formula & space group & case & method & directionally averaged hole effective mass (harmonic mean) [m₀] \\
\hline
InGa2PAs2 & Imm2, orthorhombic & (001) in-plane biaxial strain of -2% & rSCAN & 0.133 \\